BaSr2Zn (I4/mmm)
functional: DFT (r2SCAN)
density: 3.546 g/cm³
mean distance to the nearest neighbour: 3.604 Å
lattice constant a: 5.777 Å
lattice constant c: 21.21 Å
mean distance from Sr to its 12 nearest neighbours: 4.144 Å
mean distance from Ba to its 12 nearest neighbours: 3.945 Å

FeScF6 (R-3)
functional: DFT (LDA)
theoretical band gap: 1.11 eV

LaAgGa2 (R-3m)
functional: DFT (r2SCAN)
resistivity times mean free path, ρλ (in the basal plane): 14.66 10⁻¹⁶ Ω m²
resistivity times mean free path, ρλ (along c): 22.60 10⁻¹⁶ Ω m²

GaAlSSe2 (Cc), (001)-plane biaxial strain: -3%
functional: DFT (r2SCAN)
energy relative to the unstrained cell: 12.98 meV/atom
mean in-plane stress, positive in tension: -3.117 GPa